First-principles data

Crystal & System & Theory & Remark & Initial-state In 1s binding-energy shift (relative to its element's mean in the defect-free film) [eV] & Initial-state In 1s binding-energy shift (relative to the same atom without the defect) [eV] \\
\hline
In-Zn-O in the amorphous phase (In:Zn at. ratio 2:1) & In atom (bonded to 6 O; 3.44 Å from the defect) at interstitial H (charge -1; as H on metal; nearest metals In at 1.7 Å, Zn at 1.8 Å, In at 2.1 Å, In at 3.3 Å and In at 3.4 Å) & DFT (r2SCAN) & not checked against measurements; a learned potential made the glass; usually not the lowest form at this charge; without the cell's charged background, about 0.2 eV higher per unit of positive charge; with the core hole its sign may differ & 0.07 & -0.21 \\